First-principles data

We ran r2SCAN meta-GGA on HfZrIr4 (space group F-43m) and found that its bulk modulus is 270 GPa.